1. K2TiS3 in C2/c, neutral vacant S site: r2SCAN meta-GGA energy to create a vacancy of the most electronegative constituent 2.60 eV, total magnetic moment difference (cell with one vacancy minus perfect cell) 0.00 μB